DFT results

With transition-state theory on r²SCAN+rVV10, we obtain for 1,3-dimethylimidazol-2-ylidene adsorbed on a-Si3N4 with an areal density of 4.3 per nm² for NH2 and 4.3 per nm² for NH (1.16 nm² slab cell, gas phase at 10 Pa) (remark: not checked against measurements; one patch of a glass that a learned potential made; the slab has a lower form) a log10 of the equilibrium fractional coverage by the intact molecule at 250 °C, ignoring reactions of -3.9. With transition-state theory on ωB97M-V//r²SCAN+rVV10, we obtain for HfCl4 adsorbed on a full inhibitor layer of butanethiol (bound by BuSH + OH* → C4H9S* + H2O; 3.0 per nm²) on hydroxylated monoclinic ZrO2(-111) facet bearing 4.5 bridging OH groups per square nanometer (1.33 nm² slab cell, gas phase at 10 Pa) (remark: not checked against measurements; with estimated vibrations) a log10 of the equilibrium fractional coverage by the intact molecule at 250 °C, ignoring reactions of 0.0. Calculations on pentakis(dimethylamido)tantalum adsorbed on a full inhibitor layer of butanethiol (bound by BuSH → C4H9S* + ½ H2; 5.7 per nm²), less one molecule per cell, on bare Ru(0001) (1.57 nm² cell, gas at 10 Pa) with transition-state theory on optB88-vdW//r²SCAN+rVV10 (remark: not checked against measurements; with estimated vibrations) yield a log10 of the equilibrium fractional coverage by the intact molecule at 250 °C, ignoring reactions of -7.3. With transition-state theory on r²SCAN+rVV10, we obtain for 1,3-diisopropylimidazol-2-ylidene adsorbed on clean TiN(100) (1.16 nm² slab cell, gas phase at 10 Pa) (remark: not checked against measurements; crowded by its periodic images) a log10 of the equilibrium fractional coverage by the intact molecule at 250 °C, ignoring reactions of 0.0. Calculations on MoOF4 adsorbed on a full inhibitor layer of (dimethylamino)trimethylsilane (bound by SiMe3(NMe2) + H* → SiC3H9* + C2H7N; 2.8 per nm²), less one molecule per cell, on amorphous SiO2 with 4.1 OH per nm² (1.45 nm² cell, gas at 10 Pa) with transition-state theory on ωB97M-V//r²SCAN+rVV10 (remark: not checked against measurements; one patch of a glass that a learned potential made; the slab has a lower form; with estimated vibrations) yield a log10 of the equilibrium fractional coverage by the intact molecule at 400 °C, ignoring reactions of -7.0. Calculations on (dimethylamino)trimethylsilane adsorbed on pristine amorphous HfO2 (1.19 nm² slab cell, gas phase at 10 Pa) with transition-state theory on r²SCAN+rVV10 (remark: one patch of a glass that a learned potential made) yield a log10 of the equilibrium fractional coverage by the intact molecule at 250 °C, ignoring reactions of 0.0. Calculations on methoxo(methyl)bis(methylcyclopentadienyl)hafnium adsorbed on a full inhibitor layer of butanethiol (bound by BuSH → C4H9S* + ½ H2; 6.1 per nm²), less one molecule per cell, on bare Cu(111) (1.48 nm² cell, gas at 10 Pa) with transition-state theory on optB88-vdW//r²SCAN+rVV10 (remark: not checked against measurements; with estimated vibrations) yield a log10 of the equilibrium fractional coverage by the intact molecule at 250 °C, ignoring reactions of -6.6. With transition-state theory on optB88-vdW//r²SCAN+rVV10, we obtain for (2,4-dimethylpentadienyl)(ethylcyclopentadienyl)ruthenium adsorbed on Si(100)-(2×1), with one H on each dimer atom (1.18 nm² cell, gas at 10 Pa) (remark: not checked against measurements; crowded by its periodic images) a log10 of the equilibrium fractional coverage by the intact molecule at 250 °C, ignoring reactions of -6.3. With transition-state theory on r²SCAN+rVV10, we obtain for methoxo(methyl)bis(methylcyclopentadienyl)hafnium adsorbed on a full inhibitor layer of acetylacetone (enol) (bound by Hacac → C5H7O2* + ½ H2; 2.7 per nm²) on clean W(110) (1.48 nm² slab cell, gas phase at 10 Pa) (remark: not checked against measurements; with estimated vibrations) a log10 of the equilibrium fractional coverage by the intact molecule at 250 °C, ignoring reactions of -7.8. Calculations on MoCl5 adsorbed on a full inhibitor layer of bis(dimethylamino)dimethylsilane (bound by SiMe2(NMe2)2 + H* → SiC4H12N* + C2H7N; 2.0 per nm²), less one molecule per cell, on non-crystalline TiO2 with 4.1 surface OH groups per square nanometer (1.46 nm² slab cell, gas phase at 10 Pa) with transition-state theory on rev-vdW-DF2//r²SCAN+rVV10 (remark: not checked against measurements; one patch of a glass that a learned potential made; with estimated vibrations) yield a log10 of the equilibrium fractional coverage by the intact molecule at 400 °C, ignoring reactions of -4.2. With transition-state theory on HSE06-D3(BJ)//r²SCAN+rVV10, we obtain for bis(cyclopentadienyl)dimethylhafnium adsorbed on non-crystalline Ta2O5 with 4.7 surface OH groups per square nanometer (1.27 nm² slab cell, gas phase at 10 Pa) (remark: not checked against measurements; one patch of a glass that a learned potential made; the slab has a lower form) a log10 of the equilibrium fractional coverage by the intact molecule at 250 °C, ignoring reactions of -0.7. With transition-state theory on optB88-vdW//r²SCAN+rVV10, we obtain for methoxo(methyl)bis(methylcyclopentadienyl)hafnium adsorbed on pristine amorphous Al2O3 (1.11 nm² slab cell, gas phase at 10 Pa) (remark: not checked against measurements; one patch of a glass that a learned potential made; the adsorbed molecule has a nearly broken bond) a log10 of the equilibrium fractional coverage by the intact molecule at 250 °C, ignoring reactions of 0.0. With transition-state theory on rev-vdW-DF2//r²SCAN+rVV10, we obtain for tricarbonyl(trimethylenemethane)ruthenium adsorbed on clean NiSi(010) (Pnma setting, b the shortest axis) (1.13 nm² slab cell, gas phase at 10 Pa) (remark: not checked against measurements; a lower, reacted state exists; the adsorbed molecule has a nearly broken bond; the slab has a lower form) a log10 of the equilibrium fractional coverage by the intact molecule at 250 °C, ignoring reactions of -0.8. Calculations on butylphosphonic acid adsorbed on clean Mo(110) (1.12 nm² slab cell, gas phase at 10 Pa) with transition-state theory on r²SCAN+rVV10 yield a log10 of the equilibrium fractional coverage by the intact molecule at 250 °C, ignoring reactions of 0.0. With transition-state theory on HSE06-D3(BJ)//r²SCAN+rVV10, we obtain for MoO2Cl2 adsorbed on a full inhibitor layer of (dimethylamino)trimethylsilane (bound by SiMe3(NMe2) + H* → SiC3H9* + C2H7N; 2.7 per nm²) on native oxide of tungsten, modeled as amorphous WO3 with 4.1 OH per nm² (1.46 nm² slab cell, gas phase at 10 Pa) (remark: not checked against measurements; one patch of a glass that a learned potential made; with estimated vibrations) a log10 of the equilibrium fractional coverage by the intact molecule at 400 °C, ignoring reactions of -9.2. Calculations on tricarbonyl(trimethylenemethane)ruthenium adsorbed on a full inhibitor layer of butylphosphonic acid (bound by BuPO3H2 → PC4H10O3* + H*; 3.8 per nm²), less one molecule per cell, on bare C54-TiSi2(001) (1.57 nm² cell, gas at 10 Pa) with transition-state theory on rev-vdW-DF2//r²SCAN+rVV10 (remark: not checked against measurements; the slab has a lower form; with estimated vibrations) yield a log10 of the equilibrium fractional coverage by the intact molecule at 250 °C, ignoring reactions of -9.3.